Simulation summary

[ωB97M-V//ωB97X-D3(BJ)] complex of AlH(CH3)2 with atomic fluorine that precedes the gas-phase abstraction yielding AlH(CH2)(CH3) and HF, doublet state (remark: not checked against measurements): H − H(separated reactants) at 298 K = -344.0 kJ mol⁻¹
[HSE06 on r2SCAN geometries] amorphous Ga-Zn oxide (Ga:Zn = 2:1), Zn atom (bonded to 4 O; 3.03 Å from the defect) at an O vacancy (charge +2; the missing O was bonded to 3 Ga and 1 Zn; nearest metals Ga at 2.4 Å, Ga at 2.4 Å, Ga at 2.5 Å, Zn at 2.7 Å and Zn at 3.0 Å) (remark: such values missed their lab check; a learned potential made the glass; includes a lasting rearrangement of the glass): ⁶⁷Zn quadrupolar coupling constant C_Q = 19.9 MHz
[rev-vdW-DF2//r2SCAN+rVV10] CoCl2(10-14) with a single extra CoCl2 formula unit, reaction Co* + NH3(g) → Co(NH3)* at the added Co atom (originally bonded to 4 Cl), in-plane supercell area: 1.49 nm2 (remark: not checked against measurements): ΔE of ligand uptake = -1.49 eV
[harmonic transition-state theory on rev-vdW-DF2] surface reaction Si3H8_ad → SiH3SiH2SiH2_ad + H_ad on Si-terminated Mo3Si(110) in the presence of 14.8 coadsorbed F per nm², periodic surface cell of 1.35 square nanometres (remark: this method missed its lab check on clean surfaces' barriers; the surface itself rearranges; the layer rearranges into a lower form than its reference; it may split as it lands; the layer has a lower arrangement that the search missed; counts from the reactant's rearranged layer; the top may be too high, as its layer is in a higher form than the reactant's; may include a further rebuilding of the surface): log10(k1/s⁻¹), forward step, T = 200 °C = 5.8, log10(k1/s⁻¹), forward step, T = 300 °C = 6.7, log10(k1/s⁻¹), forward step, T = 400 °C = 7.3
[rev-vdW-DF2] AlCl3 adsorbed on Al-terminated RuAl(100) precovered with 1.9 tmm per nm², 1.07 nm² cell, tmm: trimethylenemethane: minimum bond length from adsorbed-species aluminum to surface ruthenium = 2.49 Å, shortest bond between an Al atom of the adsorbate and an Al atom of the surface = 2.71 Å, minimum bond length from adsorbed-species chlorine to surface aluminum = 2.40 Å, longest aluminum-chlorine bond length in the adsorbate = 2.31 Å
[HSE06 on r2SCAN geometries] amorphous oxide with a metal composition of In:Ga:Zn = 3:1:1, In atom (neighbours O at 2.02, 2.03, 2.12, 2.15 and 2.44 Å; nearest metal In at 3.17 Å; 4.7 Å from the defect) at an O vacancy holding one H (charge 0; as H on metal; the missing O was bonded to 2 In and 2 Zn; nearest metals Zn at 1.8 Å, In at 2.1 Å, Zn at 2.5 Å, In at 2.5 Å and Zn at 3.7 Å) (remark: not checked against measurements; a learned potential made the glass; it may ionize in a larger cell; this method's Ga and In couplings were 30 to 70% too small in two measured radicals; the isotropic part lacks core polarization; this form is never the stable one in HSE06): ¹¹⁵In isotropic hyperfine coupling constant = 106 MHz, smallest-magnitude eigenvalue of the In-115 hyperfine matrix = 102 MHz, ¹¹⁵In hyperfine coupling tensor principal component (intermediate in magnitude) = 103 MHz, principal value of A(¹¹⁵In) with the largest magnitude = 115 MHz
[r2SCAN+rVV10] bare InAs(001)-β2(2×4), reaction PH3(g) → PH2* + H* (dissociative adsorption) at the two atoms of one dimer (bare As and bare As), one of the top dimers, in-plane cell area 2.96 nm²: P-As internuclear distance across the new bond in the optimized product structure = 2.33 Å, H-As internuclear distance across the new bond in the optimized product structure = 1.51 Å
[r2SCAN on HSE06 geometries] β-Ga2O3 (C2/m), Ca-In pair (Ca_{Ga}–In_{Ga}), charge 0, spin 1/2, on the Ga site with 6 O at a mean 2.00 Å and the Ga site with 6 O at a mean 2.00 Å, about C1 symmetry, nucleus: In with 6 O at 2.08 to 2.21 Å, part of the defect, 5.03 Å from the atom with the most spin (remark: the isotropic part lacks core polarization): A_iso(¹¹⁵In) = -5.42 MHz, axial component of the ¹¹⁵In hyperfine tensor, (A∥ − a_iso)/2 = 0.27 MHz